DFT results

Within time-dependent r2SCAN, TiMoN2 (Pmmn) is found to have an energy of the dominant peak in the electron energy-loss spectrum from time-dependent DFT of 27.5 eV.